Compound & Symmetry & Functional & Real permittivity ε′ at 633 nm & ε$_2$ at 633 nm \\
\hline
BaCa$_2$Au$_9$ & No. 166 & DFT (r2SCAN) & -11 & 8.5 \\
Y$_2$AgZn$_5$ & No. 63 & DFT (r2SCAN) & -11 & 12 \\
Cu4AlSi & Cmcm & DFT (r2SCAN) & -7.9 & 15 \\
BaCu$_2$ & No. 141 & DFT (r2SCAN) & -9.0 & 14 \\
CeMgRuRh & Pmmm & DFT (r2SCAN) & 4.9 & 25 \\
Ca$_2$MgPt$_4$Si$_3$ & No. 115 & DFT (r2SCAN) & -8.9 & 12 \\
Pd8Sn2Te & I4/mmm & DFT (r2SCAN) & -9.3 & 18 \\
TaSe & R-3m & r2SCAN+rVV10 & 16 & 13 \\
TiCo$_4$Al$_3$ & No. 139 & DFT (r2SCAN) & 9.8 & 15 \\
SrSc4Zn5 & P4/mmm & DFT (r2SCAN) & -0.09 & 16 \\
BaPd$_3$Sb$_2$ & No. 12 & DFT (r2SCAN) & -1.6 & 9.0 \\
TiTaW$_2$ & No. 216 & DFT (r2SCAN) & 3.8 & 19 \\
Zn3Ga & Pm-3m & DFT (r2SCAN) & -27 & 15 \\
Y$_3$Ni$_2$Sn$_4$ & No. 12 & DFT (r2SCAN) & 1.1 & 12 \\
HfMn2Si2 & I4/mmm & DFT (r2SCAN) & 3.0 & 20 \\
Pd$_7$InSb$_2$As$_2$ & No. 139 & DFT (r2SCAN) & -13 & 21 \\